Calculated properties

- breaking of the Si-O bond in a cluster model of SiGe, SiH(GeH$_3$)$_2$-OH, by HF with H$_3$O⁺ participation in the aqueous phase, 3 extra explicit H2O, [preassociated etchant] = 1 M, associative mechanism: r2SCAN-D4/SMD//B3LYP-D4 (remark: this method missed its lab check; the change with temperature is unreliable) log10 of the Eyring rate per bond in s⁻¹ (80 °C, 1 mol/L of preassociated etchant) 4.3
- Si–H bond cleavage in the silicon cluster model SiH(SiH$_3$)$_2$-H by OH⁻ in aqueous solution, 2 additional explicit H₂O, etchant at 1 mol L⁻¹, associative reaction path: ωB97M-V/C-PCM//B3LYP-D4 (remark: this method missed its lab check; the change with temperature is unreliable; rough, as its top isn't a saddle) log10 of the Eyring rate per bond in s⁻¹ (80 °C, 1 mol/L of etchant) 5.0
- H$_2$O$_2$/HCl oxidation of the Si-H bond in the SiGe cluster model SiH(GeH$_3$)$_2$-H, in water, 3 extra waters included explicitly, relative to the preassociated etchant at 1 M, single-step oxidation path: ωB97M-V/C-PCM//B3LYP-D4 (remark: this method missed its lab check; the change with temperature is unreliable; probably too high, as this functional overestimates saddles with a long O-O bond) log10 of the Eyring rate per bond in s⁻¹ (80 °C, 1 mol/L of preassociated etchant) -9.7
- aqueous H$_3$PO$_4$ cleaving the Si-O bond of Si((CH$_2$)$_3$NH$_2$)(OH)$_2$-OSiH$_3$ (low-k film or silane monolayer, cluster model), 3 additional explicit H₂O, etchant at 1 mol L⁻¹, associative reaction path: r2SCAN-D4/SMD//B3LYP-D4 (remark: this method missed its lab check; the change with temperature is unreliable) log10 of the Eyring rate per bond in s⁻¹ (80 °C, 1 mol/L of etchant) 4.7, log10 of the Eyring rate per bond in s⁻¹ (160 °C, 1 mol/L of etchant) 6.1
- the aqueous cleavage of the Zr-O bond of Zr(OH)3-OZr(OH)3 (a cluster model of ZrO2) by acid hydrolysis with H3O⁺, 6 further explicit waters, etchant at 1 mol/L, hydrolysis: ωB97M-V/C-PCM//B3LYP-D4 (remark: this method missed its lab check; the change with temperature is unreliable; the metal has fewer neighbors than in many solids, so may react far more easily than its film; the metal may hold too few waters; ωB97M-V's barriers on metals are below measured ones; forms with a further bridge, which can be much lower, were left out) log10 of the Eyring rate per bond in s⁻¹ (80 °C, 1 mol/L of etchant) 2.2, log10 of the Eyring rate per bond in s⁻¹ (160 °C, 1 mol/L of etchant) 4.2
- cleavage of Si-C in SiF$_3$-CH$_2$NH$_2$(aq) under acid hydrolysis by H$_3$O⁺, cluster model of an as-deposited or plasma-exposed low-k dielectric film, 3 additional explicit H₂O, etchant at 1 mol L⁻¹, associative reaction path: r2SCAN-D4/SMD//B3LYP-D4 (remark: this method missed its lab check; the change with temperature is unreliable) log10 of the Eyring rate per bond in s⁻¹ (80 °C, 1 mol/L of etchant) -4.4, log10 of the Eyring rate per bond in s⁻¹ (160 °C, 1 mol/L of etchant) -1.4
- Si-O cleavage by aqueous HF/HCl in a Si(OSiH$_3$)$_2$(OH)-OH cluster representing SiO$_2$, 3 extra explicit H2O, [preassociated etchant] = 1 M, associative mechanism: ωB97M-V/C-PCM//B3LYP-D4 (remark: this method missed its lab check; the change with temperature is unreliable) log10 of the Eyring rate per bond in s⁻¹ (80 °C, 1 mol/L of preassociated etchant) 2.2
- germanium-silicon bond oxidation by an aqueous etchant of H$_2$O$_2$ plus NH$_3$ in the GeH$_2$(OH)-SiH$_3$ cluster used to model SiGe, nonconcerted oxidation, 3 additional explicit H₂O, 1 M preformed etchant complex: LC-ωPBE-D3(BJ)/SMD//B3LYP-D4 (remark: this method missed its lab check; the change with temperature is unreliable; ωB97M-V's barriers for Ge and SiGe are far above those from measured etch rates) log10 of the Eyring rate per bond in s⁻¹ (80 °C, 1 mol/L of preassociated etchant) -3.6
- the aqueous cleavage of the Si-P bond of SiH2(OH)-PH2 (a cluster model of phosphorus-doped silicon) by HF2⁻ with NH4⁺, 3 further explicit waters, etchant at 1 mol/L, its parts already together, associative path: DLPNO-CCSD(T)/CBS//B3LYP-D4 plus ωB97M-V/SMD solvation (remark: this method missed its lab check; the change with temperature is unreliable) log10 of the Eyring rate per bond in s⁻¹ (80 °C, 1 mol/L of preassociated etchant) 1.7
- hydrolytic cleavage of the silicon–oxygen bond of the SiO$_2$ model compound Si(OSiH$_3$)F$_2$-OSiH$_3$ by H$_3$O⁺ in aqueous acid, 4 additional explicit H₂O, etchant at 1 mol L⁻¹, associative reaction path: LC-ωPBE-D3(BJ)/SMD//B3LYP-D4 (remark: this method missed its lab check; the change with temperature is unreliable; probably too high, as the hydronium must stay beside the bond) log10 of the Eyring rate per bond in s⁻¹ (80 °C, 1 mol/L of etchant) 1.4, log10 of the Eyring rate per bond in s⁻¹ (160 °C, 1 mol/L of etchant) 1.6
- aqueous-phase Si–H scission of SiH(OH)$_2$-H by the HF$_2$⁻ ion, 3 additional explicit H₂O, etchant at 1 mol L⁻¹, associative reaction path: PBE0-D3(BJ)/SMD//B3LYP-D4 (remark: this method missed its lab check; the change with temperature is unreliable) log10 of the Eyring rate per bond in s⁻¹ (80 °C, 1 mol/L of etchant) 4.1
- the aqueous cleavage of the Si-Sb bond of SiH2(OH)-SbH2 (a cluster model of antimony-doped silicon) by F⁻ with NH4⁺, 3 further explicit waters, etchant at 1 mol/L, its parts already together, associative path: LC-ωPBE-D3(BJ)/SMD//B3LYP-D4 (remark: this method missed its lab check; the change with temperature is unreliable; the vibrations don't confirm a saddle) log10 of the Eyring rate per bond in s⁻¹ (80 °C, 1 mol/L of preassociated etchant) 5.4